First-principles data

r2SCAN meta-GGA gives L12 Hf3Al a states at the Fermi level per eV per atom of its element (Hf 5d) of 0.87 and a states at the Fermi level per eV per atom of its element (Al 3p) of 0.23.

r2SCAN+rVV10 predicts that Ba12Pd5Ag in C2/m has a states at the Fermi level per eV per atom of its element (Ba 5d) of 0.61, a states at the Fermi level per eV per atom of its element (Pd 4d) of 0.032 and a states at the Fermi level per eV per atom of its element (Ag 4d) of 0.011.

r2SCAN+rVV10 gives TlCePdSe3 in P21/m a states at the Fermi level per eV per atom of its element (Tl 6s) of 0.021, a states at the Fermi level per eV per atom of its element (Tl 6p) of 0.025, a states at the Fermi level per eV per atom of its element (Ce 5d) of 0.060, a states at the Fermi level per eV per atom of its element (Ce 4f) of 0.45, a states at the Fermi level per eV per atom of its element (Pd 4d) of 0.47 and a states at the Fermi level per eV per atom of its element (Se 4p) of 0.18.

r2SCAN meta-GGA gives SrPt2P in P6222 a states at the Fermi level per eV per atom of its element (Sr 4d) of 0.24, a states at the Fermi level per eV per atom of its element (Pt 5d) of 0.34 and a states at the Fermi level per eV per atom of its element (P 3p) of 0.44.

r2SCAN+rVV10 gives La3NbSb5 in P63/mcm a states at the Fermi level per eV per atom of its element (La 5d) of 0.25, a states at the Fermi level per eV per atom of its element (La 4f) of 0.094, a states at the Fermi level per eV per atom of its element (Nb 4d) of 1.16, a states at the Fermi level per eV per atom of its element (Sb 5s) of 0.010 and a states at the Fermi level per eV per atom of its element (Sb 5p) of 0.29.

r2SCAN meta-GGA gives Sr2Ca in I4/mmm a states at the Fermi level per eV per atom of its element (Sr 4d) of 0.69 and a states at the Fermi level per eV per atom of its element (Ca 3d) of 0.44.

r2SCAN meta-GGA gives Eu5Pt2 in C2/c a states at the Fermi level per eV per atom of its element (Eu 5d) of 0.54, a states at the Fermi level per eV per atom of its element (Eu 4f) of 0.33 and a states at the Fermi level per eV per atom of its element (Pt 5d) of 0.12.

r2SCAN meta-GGA gives In3Sn4 in I4/mmm a states at the Fermi level per eV per atom of its element (In 5s) of 0.13, a states at the Fermi level per eV per atom of its element (In 5p) of 0.30, a states at the Fermi level per eV per atom of its element (Sn 5s) of 0.089 and a states at the Fermi level per eV per atom of its element (Sn 5p) of 0.40.